Simulation summary

compound	space group	method	result
La2PtGa3	Pmm2	r2SCAN	absorptive part of the interband relative permittivity at 0.5 eV 59; absorptive part of the interband relative permittivity at 0.75 eV 50; absorptive part of the interband relative permittivity at 1 eV 35; absorptive part of the interband relative permittivity at 1.25 eV 28; absorptive part of the interband relative permittivity at 1.5 eV 20; absorptive part of the interband relative permittivity at 2 eV 11
orthorhombic AuCu<sub>5</sub>La<sub>6</sub>	Immm, no. 71	r2SCAN	absorptive part of the interband relative permittivity at 3 eV 8.6; absorptive part of the interband relative permittivity at 5 eV 7.4
tetragonal Ga<sub>3</sub>Rh<sub>2</sub>Mn	P4/mmm, no. 123	r2SCAN	absorptive part of the interband relative permittivity at 3 eV 13; absorptive part of the interband relative permittivity at 5 eV 7.3
skutterudite Pt<sub>4</sub>ThGe<sub>12</sub>	-	r2SCAN	absorptive part of the interband relative permittivity at 0.5 eV 95; absorptive part of the interband relative permittivity at 0.75 eV 64; absorptive part of the interband relative permittivity at 1 eV 33; absorptive part of the interband relative permittivity at 1.25 eV 19; absorptive part of the interband relative permittivity at 1.5 eV 11; absorptive part of the interband relative permittivity at 2 eV 22